DFT results

Within rVV10, Mo₂Se₃Te (Cm) is found to have an average DOS within approximately ±0.4 eV of the Fermi level of 0.333 states/eV per atom, a Hill-averaged shear modulus GH of 22.03 GPa, a Young's modulus (Voigt–Reuss–Hill average) of 56.14 GPa, a largest normal-mode wavenumber at the simulation cell's Brillouin-zone center of 306.9 cm-1, an energy relative to the Pm ordering of 26.92 meV atom⁻¹ and a ν (Hill average) of 0.275.

Al₄CuO₈Zn (F-43m) (at 8 GPa) was studied in PBEsol+SOC, where its average DOS within approximately ±0.4 eV of the Fermi level equals 0.245 states/eV per atom, its maximum spin magnetic moment on a single atom equals 0.615 μB and its largest absolute orbital contribution to an atom's magnetic moment equals 0.147 μB.

Co₆Ge₄Si₂Zr (P-6m2) was studied in LDA, where its average DOS within approximately ±0.4 eV of the Fermi level equals 0.702 states/eV per atom.

CuPt₁₂Re₃ (P4/mmm) (+4.5% shear strain between [001] and [100]) was studied in r2SCAN-L, where its average DOS within approximately ±0.4 eV of the Fermi level equals 1.160 states/eV per atom.

As₃B₂Ga₃N₃Sb (P31m) was studied in PBEsol+D3(BJ), where its average DOS within approximately ±0.4 eV of the Fermi level equals 0.217 states/eV per atom.

Within PBEsol, ORbS₂V₂ (P4/mmm) is found to have an average DOS within approximately ±0.4 eV of the Fermi level of 0.343 states/eV per atom, a Hill-averaged shear modulus GH of 42.25 GPa, a Young's modulus (Voigt–Reuss–Hill average) of 104.1 GPa, a largest normal-mode wavenumber at the simulation cell's Brillouin-zone center of 613.0 cm-1, a maximum spin magnetic moment on a single atom of 1.319 μB and a ν (Hill average) of 0.232.

Within r2SCAN, Sr2Pb2SiGe (Imma) is found to have an average DOS within approximately ±0.4 eV of the Fermi level of 0.589 states/eV per atom.

Within r2SCAN, TiWPd2Si2 (P21/m) is found to have an average DOS within approximately ±0.4 eV of the Fermi level of 0.527 states/eV per atom.

Within optB88-vdW, La2Ag3Al (Fmmm) (+6.75% shear strain between [001] and [010]) is found to have an average DOS within approximately ±0.4 eV of the Fermi level of 0.822 states/eV per atom.

Within PBEsol, FeLuNO (P4/mmm) (spins 90° spiral) is found to have an average DOS within approximately ±0.4 eV of the Fermi level of 0.598 states/eV per atom, a maximum spin magnetic moment on a single atom of 3.172 μB and an energy relative to the FM-initialized state of -12.25 meV per Fe atom.

Within r2SCAN+rVV10, NbRu5CoAl5 (I-4m2) (at 3 GPa) is found to have an average DOS within approximately ±0.4 eV of the Fermi level of 0.517 states/eV per atom.

C₃N₂Ti₆ (C2/m) (-3% biaxial strain in the (010) plane) was studied in LDA (VWN), where its average DOS within approximately ±0.4 eV of the Fermi level equals 0.346 states/eV per atom.

Within r2SCAN, MnRh5Ga6 (Immm) (on the lattice of MnCo5Ga6) is found to have an average DOS within approximately ±0.4 eV of the Fermi level of 0.267 states/eV per atom.

Within PBEsol, GaIr₂Mn (P4/mmm) (spins 120° spiral) is found to have an average DOS within approximately ±0.4 eV of the Fermi level of 0.500 states/eV per atom, a maximum spin magnetic moment on a single atom of 3.400 μB and an E − E(FM start) of 22.83 meV per Mn atom.

Within rVV10, CoFe₃Ir₄Sr₈ (R3m) (on the lattice of Sr8Ir4CoPt3) is found to have an average DOS within approximately ±0.4 eV of the Fermi level of 0.885 states/eV per atom, an electron spin polarization in an energy window around EF of -33.79 % and a maximum spin magnetic moment on a single atom of 2.233 μB.

Within rev-vdW-DF2, In5SbS4Te5 (P3m1) is found to have an average DOS within approximately ±0.4 eV of the Fermi level of 0.259 states/eV per atom.

Within WC, Hf₃P₄Ti (P-3m1) is found to have an average DOS within approximately ±0.4 eV of the Fermi level of 0.319 states/eV per atom.

Within r2SCAN, VMoB2 (P-1) is found to have an average DOS within approximately ±0.4 eV of the Fermi level of 0.434 states/eV per atom and an energy relative to the Amm2 ordering of 17.35 meV atom⁻¹.

Within PBEsol, Ba2Ir2Al7Ga (P2/m) is found to have an average DOS within approximately ±0.4 eV of the Fermi level of 0.349 states/eV per atom, a Hill-averaged shear modulus GH of 39.50 GPa, a Young's modulus (Voigt–Reuss–Hill average) of 97.70 GPa, a ν (Hill average) of 0.237, an isotropic aggregate VP of 4.329 km/s and a polycrystalline transverse sound velocity of 2.542 km/s.

GeP₂ (Pa-3) was studied in r2SCAN, where its average DOS within approximately ±0.4 eV of the Fermi level equals 0.223 states/eV per atom.

Within PBEsol, Al₆LaMn (P4/mmm) (spins alternating (110) planes) is found to have an average DOS within approximately ±0.4 eV of the Fermi level of 0.575 states/eV per atom, a maximum spin magnetic moment on a single atom of 1.958 μB and a total energy relative to the ferromagnetically initialized calculation of 56.60 meV per Mn atom.

Ni3Se4 (Fd-3m) was studied in OFR2, where its average DOS within approximately ±0.4 eV of the Fermi level equals 0.639 states/eV per atom.

Cr₂FeO₈Sr (P-3m1) (+2% uniaxial strain along [11-20], other dimensions held) was studied in PBEsol, where its average DOS within approximately ±0.4 eV of the Fermi level equals 0.262 states/eV per atom, its electron spin polarization in an energy window around EF equals -97.89 %, its maximum spin magnetic moment on a single atom equals 3.438 μB, its strain energy Es equals 2.328 meV atom⁻¹ and its stress along the uniaxial loading direction (positive for tension) equals 2.579 GPa.

Al₃IrTa₂ (P6₃/mmc) (at 16 GPa) was studied in HSE06, where its average DOS within approximately ±0.4 eV of the Fermi level equals 0.364 states/eV per atom.

Within WC, BaCrS₂ (P4/nmm) (spins 90° spiral) is found to have an average DOS within approximately ±0.4 eV of the Fermi level of 0.258 states/eV per atom, a maximum spin magnetic moment on a single atom of 3.477 μB and a total energy with respect to the solution started from parallel spins of 46.06 meV per Cr atom.

Within r2SCAN, AlMo₁₂Ti (P2/m) (at 12 GPa) is found to have an average DOS within approximately ±0.4 eV of the Fermi level of 0.573 states/eV per atom.

Within BEEF-vdW, CrS₄V₂ (P-1) is found to have an average DOS within approximately ±0.4 eV of the Fermi level of 0.544 states/eV per atom and a maximum spin magnetic moment on a single atom of 2.381 μB.

Ba₄BiNiO₈ (Cmmm) (+4.5% uniaxial strain along [001], other dimensions held) was studied in PBEsol, where its average DOS within approximately ±0.4 eV of the Fermi level equals 0.358 states/eV per atom, its strain energy Es equals 15.69 meV atom⁻¹ and its stress along the uniaxial loading direction (positive for tension) equals 6.900 GPa.

Within r2SCAN, BaO₆RuTi (P-31c) is found to have an average DOS within approximately ±0.4 eV of the Fermi level of 0.295 states/eV per atom, an electron spin polarization in an energy window around EF of 99.24 %, a maximum spin magnetic moment on a single atom of 1.452 μB and an energy relative to the P312 ordering of 0.057 meV atom⁻¹.

Within HSE06+D3(BJ), MoS₅Se₃W₂Zr (Pm) (+1% uniaxial strain along [100]) (remark: doubtful: the average over energy may be far from the value at the Fermi level itself, and can even change the other way) is found to have an average DOS within approximately ±0.4 eV of the Fermi level of 0.155 states/eV per atom.

AgCo₂Nb (P4/mmm) (P4/mmm order with 67% unlike pairs) was studied in PBEsol, where its average DOS within approximately ±0.4 eV of the Fermi level equals 0.466 states/eV per atom and its energy relative to the Fm-3m ordering equals -9.362 meV atom⁻¹.

Within r2SCAN, PtPd2Cu9 (P4/mmm) (-1% uniaxial strain along [100]) is found to have an average DOS within approximately ±0.4 eV of the Fermi level of 0.390 states/eV per atom, a strain energy Es of 0.331 meV atom⁻¹ and a stress along the uniaxial loading direction (positive for tension) of -0.853 GPa.